Computed values

SnPb3Se4 [No. 221] was studied in DFT-PBE, where its volume equals 29.4 Å³ per atom.
Within Tersoff (force field), zinc blende Si0.5Ge0.5 (ε_biax = -2.4% in the (001) plane) is found to have a volume of 20.7 Å³ per atom.